Calculated properties

monoclinic V7FeAg7SrF48 in Cm, no. 8 / r²SCANh / calculated min. direct gap: 0.38 eV / density: 3.76 g/cc / energy above the convex hull of competing phases: 25 meV/atom
PtVO4 in I41md / PET-OMat corrected by r²SCAN, by classical dynamics (remark: an upper limit) / log₁₀ of the oxygen self-diffusion coefficient (or its upper limit) from molecular dynamics with a DFT-corrected interatomic potential at 1200 K with 2% of O sites vacant: -8.46 cm²/s / logarithm of the oxygen ion conductivity (or its upper limit) at 1200 K with 2% vacancies on the oxygen sublattice: -2.88 log₁₀ of S/cm
tetragonal Ba3Ge4Se in I4/mcm, no. 140 / hybrid DFT (HSE06) / calculated min. direct gap: 0.90 eV / calculated SOC-corrected band gap: 0.91 eV
tetragonal Sn2OsCoNb2 in I-42d, no. 122, (211) surface plane, nonmagnetic calculation / DFT (PBEsol) / γ_surf: 2.11 J/m^2
orthorhombic TaAu2AgTe4 in Pma2, no. 28 / HSE06 with spin-orbit coupling / calculated band gap: 1.58 eV
triclinic InRuSi2P5 in P1, no. 1 / DFT (r2SCAN) / E_f: -0.29 eV/atom
KLa(O2)2 in C2/m / r²SCAN+rVV10 / E_f: -2.05 eV/atom
Zn5Al18O32 in Cmm2 / hybrid DFT (HSE06) / density: 4.25 g/cc / energy above the convex hull of competing phases: 36 meV/atom
tetragonal Al2CuLiSe4 in I-4, no. 82 / r²SCAN+rVV10 / V/N: 22.0 Å^3/atom
triclinic VAl23Te13S23 in P1, no. 1, (010) surface plane / DFT (r2SCAN) / γ_surf: 0.46 J/m^2
LiNbO3-type MgGeO3, (11-20) surface plane, against: InP / HSE06, as a correction to r²SCAN / HSE06 ionisation potential (IP): 8.99 eV / E_vac − E_C (HSE06): 4.39 eV
RbBiO2 in C2/c / DFT (r2SCAN) / magnetic moment per atom: 0.00 μ_B/atom
monoclinic TiMgCu2O4 in C2/m, no. 12 / hybrid DFT (HSE06) / calculated band gap: 2.18 eV
CsCl-type KI / r²SCAN+rVV10 / density: 3.62 g/cc / energy above the convex hull of competing phases: 41 meV/atom / cohesive energy: 2.84 eV/atom [experimental value: KI (Fm-3m): density = 3.12 g/cm³ (293 to 298 K), cohesive energy = 2.7 eV per atom]
tetragonal AlPt4Sc in I4/mmm, no. 139, H at an interstitial site / DFT (r2SCAN) / binding energy of a single interstitial H atom: -0.33 eV / lattice volume expansion due to a single hydrogen interstitial: 4.0 Å³ / M_tot(host cell + one H atom) − M_tot(host cell): 0.00 μB
monoclinic Nb2SnSeS4 in P2_1/c, no. 14 / r²SCAN+rVV10 / magnetic moment per atom: 0.00 μ_B/atom
monoclinic IrNi35Te24 in Pm, no. 6 / DFT (r2SCAN) / density: 8.43 g/cc / energy above the convex hull of competing phases: 27 meV/atom / cohesive energy: 3.88 eV/atom / DOS at the Fermi level: 0.72 per eV per atom
orthorhombic Ta3Se7 in Pmmn, no. 59 / r²SCAN+rVV10 / V/N: 22.3 Å^3/atom
orthorhombic CoNbP in Pnma, no. 62, (013) surface plane / DFT (r2SCAN) / γ_surf: 2.24 J/m^2
Mg2GeO4 in P4122 / hybrid DFT (HSE06) / calculated band gap: 5.70 eV [experimental value: Mg2GeO4 (spinel, Fd-3m): optical gap = 5.1 eV (film, spectroscopic ellipsometry)]
monoclinic Th2Y8CaSrC15 in P2/m, no. 10 / DFT (PBEsol) / density: 5.59 g/cc / energy above the convex hull of competing phases: 61 meV/atom / DOS at the Fermi level: 0.39 per eV per atom
orthorhombic Cr2GaO5 in Cmcm, no. 63, (110) surface plane / r²SCAN+rVV10 / work function Φ: 5.17 eV
trigonal Al7Si16BC16N8 in P3m1, no. 156 / hybrid DFT (HSE06) / calculated band gap: 3.26 eV
monoclinic Hf8YCaC3N7 in P2/m, no. 10, (113) surface plane / DFT (r2SCAN) (remark: on (113), N next to Y, H to Ca, N and Y) / NH3 dissociation barrier relative to the adsorbed molecule at the r2SCAN level: 0.56 eV / r²SCAN transition state energy for dissociative chemisorption of NH3: -0.35 eV